Computed values

hexagonal NaTaSe2 (P-6m2)
functional: HSE06 with spin-orbit coupling
calculated band gap: 0.6 eV

CsEuI2Br (P4/mbm)
functional: r²SCAN+rVV10
calculated band gap: 1.3 eV